At the r2SCAN level, a molybdenum-on-tungsten substitution (next to 8 W) in tetragonal Ta1 W3 in P4/mmm, #123 (1 in every 24 substituted) shows a lattice parameter a of 4.517 Å, a lattice parameter c of 3.195 Å, an average of the 8 shortest interatomic distances from the doping site of 2.765 Å and a change in average atomic volume of -0.043 %. According to r2SCAN, monoclinic Ir3 Mn1 Nb2 in P2/m, #10 has a V/N of 15.2 Å³/atom. According to PET-OMAD-S (machine-learned potential), monoclinic As1 Ga1 In1 N1 in Cm, #8 has an enthalpy of formation of 0.01 eV per atom. At the PBEsol level, the neutral aluminum vacancy (8-fold site) in rhombohedral Al4 Co1 Cu1 Ti2 in R-3m, #166 (pure-element reservoirs, 32-atom supercell) shows a defect formation energy of -0.69 eV. According to vdW-DF2, monoclinic ordered AgInS0.5TeSe0.5 in C2, #5 has an enthalpy of formation of -0.37 eV per atom. At the HSE06 level, a neutral zinc-on-silver antisite (11-fold site) in tetragonal Ag5 Mg1 Zn1 in P4/mmm, #123 (supercell size: 28 atoms) shows a near-Fermi-level density of states (DOS, window half-width ≈ 0.4 eV) of 0.263 states/eV per atom. At the r2SCAN level, tetragonal Ba2 Ga3 Pt4 Sn1 in P-4m2, #115 shows a near-Fermi-level density of states (DOS, window half-width ≈ 0.4 eV) of 0.460 states/eV per atom. According to PBEsol, tetragonal Br4 Cs2 I2 Th1 in I4/mmm, #139 (remark: doubtful: the cell and its end members may not have kept one structure) has a ΔH_mix relative to Cs2ThI6 (Fm-3m) and Cs2ThBr6 (Fm-3m) of 2.919 meV per atom. According to SevenNet-l3i5+D3(BJ) (machine-learned potential), CsLiTeBr4Cl2 in C2 has a bulk modulus B0 of 14 GPa. At the r²SCAN+rVV10 level, trigonal Co1 F2 O6 S2 in P-3, #147 shows an enthalpy of formation of -1.62 eV per atom. At the HSE03 level, the tetragonal Mg1 Sr1 Zn1 (001) surface in P4/nmm, #129 (slab thickness = 8.0 Å) shows a WF of 2.32 eV. At the PBEsol level, a cobalt-on-chromium substitution in tetragonal Cr4 Fe5 in I4/mmm, #139 (1 in every 12 substituted) shows a near-Fermi-level density of states (DOS, window half-width ≈ 0.4 eV) of 1.028 states/eV per atom, a near-EF spin polarization of 6.63 %, a net spin magnetic moment per cell of 29.95 Bohr magnetons and a largest on-site spin moment of 2.096 Bohr magnetons. At the LDA (VWN) level, the (0001) surface of AuAg in P-3m1 (9.5 Å film) shows a calculated E_gap of 0.00 eV. According to r²SCAN+D3(BJ)-ATM, tetragonal Au4 Ta1 in I4/mmm, #139 has a V/N of 17.3 Å³/atom. At the r2SCAN level, tetragonal Co2 Rh1 Ti1 in P4/mmm, #123 shows a near-Fermi-level density of states (DOS, window half-width ≈ 0.4 eV) of 1.117 states/eV per atom. At the LDA level, a 2D slab of trigonal Hf1 Se6 Sn2 in P-31m, #162 (3-layer) shows an electron affinity χ of 6.01 eV. According to TM, O substituting for N in Y2ScAlN4 in I-4 (25% O) (remark: doubtful: the moment doesn't fit the electron count, so bands are partly filled on this k-mesh) has a net spin magnetic moment per cell of 0.730 Bohr magnetons and a largest on-site spin moment of 0.176 Bohr magnetons. According to HSE06, a germanium-on-aluminum substitution in rhombohedral BiAlO3 (1 in every 8 substituted) has a calculated width of the largest electronic gap close to EF of 3.959 eV and a calculated occupied-unoccupied gap of 0.000 eV. At the PET-MAD-S 1.6 (machine-learned potential) level, orthorhombic Hf4 Ti1 W1 in Amm2, #38 shows a shear modulus (VRH average) of 47.29 GPa, a Young's modulus E in the Hill approximation of 123.2 GPa, a highest Gamma-point phonon wavenumber of the calculated cell of 182.6 cm⁻¹, a ΔH_mix relative to Ti5W (Cmmm) and Hf5W (Cmmm) of 28.09 meV per atom, a Voigt-Reuss-Hill Poisson ratio ν_VRH of 0.303 and a longitudinal wave speed cL in a polycrystal of 3.608 km/s. According to HSE03, trigonal ordered Cd0.5Hg0.5Te in P3m1, #156 has a calculated E_gap of 0.41 eV. According to TM, monoclinic Ru2 V5 in C2/m, #12 (remark: doubtful: it includes the strain energy of another functional's geometry) has an enthalpy of formation of -0.33 eV per atom. At the r2SCAN level, Zr5Se7O in R3m shows an enthalpy of formation of -1.79 eV per atom. According to PBEsol, the tetragonal Ca1 Zn5 Zr4 (110) surface in P4/mmm, #123 (slab thickness = 4.7 Å) has a near-Fermi-level density of states (DOS, window half-width ≈ 0.2 eV) of 1.054 states/eV per atom. According to r2SCAN, the neutral silicon vacancy (site 6 of 8) in triclinic ordered Si0.5Ge0.1875Sn0.3125 in P1, #1 (pure-element reservoirs, 32-atom supercell) (remark: doubtful: a label or description may not fit the structure that was computed) has a defect formation energy of 1.76 eV.